Formula & Space group & Functional & Remark & Result \\
\hline
KLiTe & #194 & HSE06, on r2SCAN's cells & - & pressure coefficient of the HSE06 band gap 214.8 meV per GPa \\
Mn9O8Cl2 & #115 & r2SCAN meta-GGA & - & cell volume per atom 15 Å^3/atom \\
Eu2TiO3Br & #129 & DFT (PBE) & - & largest local moment 6.67 μ_B; μ_0M_s 0.09 T; unsigned degree of spin polarisation at EF 80 % \\
Ca2PbS3 & #164 & r2SCAN meta-GGA & - & shear elastic modulus 38 GPa; Young modulus 94 GPa \\
V4O7F & #8 & r2SCAN+U & - & cell volume per atom 10 Å^3/atom \\
Ca2BeSi2 & #63 & r2SCAN meta-GGA & - & net magnetic moment μ 0.0 Bohr magnetons per atom \\
TiMnB4 & P6/mmm & r2SCAN meta-GGA & the magnetic order is undecided & net magnetic moment μ 0.5 Bohr magnetons per atom \\
Mg2NiMn3O8 & P-1 & r2SCAN meta-GGA & - & net magnetic moment μ 0.1 Bohr magnetons per atom \\
Cd(OH)2 & #36 & r2SCAN+D4 & - & net magnetic moment μ 0.0 Bohr magnetons per atom \\
ABW-type RbAlSiO4 & - & PBE0 & - & net magnetic moment μ 0.0 Bohr magnetons per atom \\
Mg2Ti2NbN5 & #88 & r2SCAN meta-GGA & - & bulk modulus 244 GPa \\
NaCa3ScS5 & #8 & r2SCAN+rVV10 & - & D_calc 2.69 g/cm³; energy relative to competing phases 44 meV/atom; cohesive energy per atom 5.00 eV/atom \\